Calculated properties

When structurally amorphous Ru36Si54O10 (generated by the melt-quench method, ionic motion neglected) is calculated with LDA + Kubo-Greenwood on PBEsol geometries (remark: the same calculation in r2SCAN missed its lab check on glasses; the true value may be far higher, owing to localization; glasses richer in Si come out far too low; its elements have begun to separate, so it may depend on the cell's size; a learned potential made the glass), the residual resistivity is 567 μΩ cm. We ran GGA-PBEsol on the band of the bend of OH bonded to Hf (one mode per cell) at the reacting site before the step O-H* + AlMe3 → O-AlMe2* + CH4 on hydroxylated monoclinic HfO2(-111), with 2.3 terminal OH and 2.3 bridging OH per nm² (1.3 nm² cell) (remark: not checked against measurements) and found that its infrared intensity (per cell, field normal to the surface) is 18 km/mol.